V4TaHf in #216 by r2SCAN (remark: the magnetic order is undecided) => maximum magnetic moment on an individual atom 0.30 Bohr magnetons, spontaneous magnetization 0.24 T, absolute spin polarisation at the Fermi level 56 %, energy advantage of parallel spin alignment over the best alternative arrangement 1 meV per magnetic atom
α-Zr in P63/mmc by r2SCAN+rVV10 => net magnetization 0.0 μB/atom
GaNi6Si in #123 by r2SCAN => signed spin polarisation of the current (majority +, minority −) -3 %, minimum directional plasma frequency 2.55 eV, largest principal plasma frequency 2.69 eV, product of bulk resistivity and electron mean free path 17.1 10⁻¹⁶ Ω m², (ρλ)_min (best transport axis) 16.7 10⁻¹⁶ Ω m², ρλ along the worst axis 18.0 10⁻¹⁶ Ω m²
ordered Hf0.25Zr0.75 (0001) surface in #194 by r2SCAN => work function 4.3 eV
Ga7Pt4La3 in #12 by r2SCAN+rVV10 => density 10.29 g/cm3, energy above the convex hull of competing phases 60 meV/atom, atomization energy per atom 5.12 eV per atom, DOS(EF) 0.51 per eV per atom
C16 NiZr2 (211) surface, treated as non-magnetic by r2SCAN+rVV10 => work function 4.0 eV
HfTeS in #156 by rev-vdW-DF2 => volume per atom 26 A^3/atom
B-type Sc2O3 in C2/m, Li on Sc's site by the study of a defect (r2SCAN, against HSE06's band edges, with one trapped carrier's self-interaction removed) => defect formation energy at mid-gap under the most favorable growth conditions 0.29 eV
AgMgSb in #120, point defect V_Mg^{×} by r2SCAN+rVV10 => vacancy-induced Δμ_tot 0.00 Bohr magnetons
TiZr3Pb4O12 in #107, point defect Tl_i by r2SCAN, against HSE06's band edges => min(ET − EV, EC − ET) for the deepest defect level 1.55 eV
B2Te3 in #44, treated as non-magnetic by r2SCAN+rVV10 => volume per atom 22 A^3/atom
AlZnAsSe (010) surface in #31 by the study of adsorption in HSE06 (starting from r2SCAN's structures) => HSE06 adsorption energy of S 0.99 eV
ordered Mn3Ge0.5Si0.5 in #12 by r2SCAN (remark: the magnetic order is undecided) => maximum magnetic moment on an individual atom 3.45 Bohr magnetons, spontaneous magnetization 0.00 T, absolute spin polarisation at the Fermi level 0.00 %
Ti2HfGe (001) surface in #63 by PBEsol => E_surf 2.3 J m-2
NiNb2O6 in P42/mnm by HSE06 => formation enthalpy -2.5 eV per atom
InZn2PN4 in #7 by r2SCAN+rVV10 (remark: no self-trapped carrier was found) => self-trapping energy of the hole polaron 0.00 eV